* ScNb3(PO4)6 (R3): r2SCAN+rVV10 density ρ 3.08 g cm⁻³, E_compound − E_competing phases -11 meV per atom, cohesive energy of the solid 6.09 eV per atom
* Ti3Ga2N (P4132), interstitial H: r²SCAN E_bind (single H interstitial) 0.03 eV, partial atomic volume of a single added H atom 2.5 Å^3, M_tot(host cell + one H atom) − M_tot(host cell) 0.00 Bohr magnetons
* cubic Pd20Hg3P6 (Fm-3m): r²SCAN shear elastic modulus 34 GPa, Young's modulus of elasticity 96 GPa
* Ag7Al2 (P-3m1): r²SCAN density ρ 8.90 g cm⁻³, E_compound − E_competing phases 53 meV per atom, cohesive energy of the solid 3.04 eV per atom, density of states at the Fermi level 0.27 per eV per atom
* monoclinic Al72O71N24S (Cm): HSE computed band gap 4.9 eV
* Sc2NiAg (P4/mmm): r²SCAN atomic volume 18 Å³/atom
* rhombohedral LiMnF6 (R-3): r2SCAN+rVV10 compression modulus 30 GPa
* triclinic Hf24Mo8C32O (P1), no spin: r²SCAN atomic volume 12 Å³/atom
* tetragonal KAuO (I4/mmm): HSE computed band gap 2.8 eV
* tetragonal In2GaAs3 (I-4m2): r2SCAN+rVV10 compression modulus 64 GPa
* tetragonal NaZn2InTe4 (I-42m): r2SCAN+rVV10 elongation of the equilibrium crystal shape 1.03, flatness of the equilibrium crystal habit 1, surface area fraction of the dominant form on the equilibrium crystal shape 52 %, surface energy weighted by Wulff facet area fractions 0.35 J m⁻², 5 nm particle formation energy -0.482 eV per atom, sphericity of the equilibrium crystal shape 0.93
* monoclinic Bi3AsTe6 (Pm), no spin: r²SCAN density ρ 6.98 g cm⁻³, cohesive energy of the solid 2.51 eV per atom
* Gd6Zn23 (Fm-3m), (110) surface, slab: large: r²SCAN ΔE_Cl* (r2SCAN) -3.31 eV, DFT-r2SCAN OH adsorption energy -2.60 eV, r2SCAN adsorption energy of Cl relative to that of OH -0.714 eV
* tetragonal Pd3Ag (I4/mmm), (0 0 1) slab: r²SCAN surface energy 1.6 J m⁻²
* monoclinic La15Ni8O32 (Cm), Fe_i: r²SCAN (remark: with the framework broken) E_bind (single Fe interstitial) 1.34 eV
* monoclinic YZr5N6 (C2/m): r²SCAN elongation of the equilibrium crystal shape 1, flatness of the equilibrium crystal habit 1, surface energy weighted by Wulff facet area fractions 1.501 J m⁻², 5 nm particle formation energy -1.765 eV per atom